Calculated properties

At the mBJ level, a substitutional phosphorus impurity at the silicon site (P_Si) (next to 1 Ge and 3 Si) in ordered Ge₀.₂₅Si₀.₇₅ (Fmm2) (P doping level: 16.7%) shows a calculated maximum bandgap in the neighbourhood of the Fermi energy of 0.456 eV and a calculated E_LUMO − E_HOMO of 0.000 eV.